formula; case; functional; result
insertion channel of the gas-phase SiCl2 + NbCl5 reaction leading to Nb(SiCl3)Cl4; -; ωB97X-D3(BJ); "first reactant's reacting Nb–Cl bond length 2.30 Å; Mayer bond order of the reacting Nb-Cl bond in the first reactant 1.13; first reactant's Hirshfeld charge on niobium 0.74 e"
the gas-phase protolysis NbCl5 + HN(CH3)2 → Nb(N(CH3)2)Cl4 + HCl; -; ωB97X-D3(BJ); "first reactant's reacting Nb–Cl bond length 2.30 Å; Mayer bond order of the reacting Nb-Cl bond in the first reactant 1.13; first reactant's Hirshfeld charge on niobium 0.74 e; H–N bond length (reacting bond, second reactant) 1.01 Å; H–N Mayer bond order in the second reactant (reacting bond) 0.98"
insertion channel of the gas-phase SiH2 + NbCl5 reaction leading to Nb(SiH2Cl)Cl4; -; ωB97X-D3(BJ); "distance in the product between the formerly bonded Nb and Cl atoms 2.86 Å; Mayer bond order between the formerly bonded Nb and Cl atoms in the product 0.32; Nb–Si internuclear separation for the product's new bond 2.54 Å; Nb–Si Mayer bond order in the product (new bond) 0.92; Si–Cl internuclear separation for the product's new bond 2.09 Å; Si–Cl Mayer bond order in the product (new bond) 0.97"
prereaction complex for the ligand exchange NbCl5(g) + Al(C2H5)3(g) → Nb(C2H5)Cl4(g) + Al(C2H5)2Cl(g); calculated as a singlet; ωB97X-D3(BJ); "Nb–Cl distance (bond broken in the reaction) 2.41 Å; Nb-Cl Mayer bond order (bond broken by the reaction) 0.86; Al–C distance (bond broken in the reaction) 2.00 Å; Al-C Mayer bond order (bond broken by the reaction) 0.86; r_Nb–C (bond formed during the reaction) 2.73 Å; MBO of the Nb–C bond that forms in the reaction 0.30"
the transition state of the gas-phase ligand exchange NbCl5 + AlH3 → NbHCl4 + AlH2Cl; singlet path, step 2 of 2; ωB97X-D3(BJ); "Nb–Cl distance (bond broken in the reaction) 2.65 Å; Nb-Cl Mayer bond order (bond broken by the reaction) 0.50; Al–H distance (bond broken in the reaction) 1.89 Å; Al-H Mayer bond order (bond broken by the reaction) 0.22; r_Nb–H (bond formed during the reaction) 1.76 Å; MBO of the Nb–H bond that forms in the reaction 0.71"
the transition state of the gas-phase ligand exchange NbCl5 + SiH2Cl2 → NbHCl4 + SiHCl3; singlet path; ωB97X-D3(BJ); "d(Nb–Cl) of the breaking bond 2.58 Å; MBO(Nb–Cl) for the breaking bond 0.54; d(Si–H) of the breaking bond 1.67 Å; MBO(Si–H) for the breaking bond 0.40; distance between the Nb and H atoms of the bond being made 1.83 Å; Mayer bond index for the forming Nb-H bond 0.51"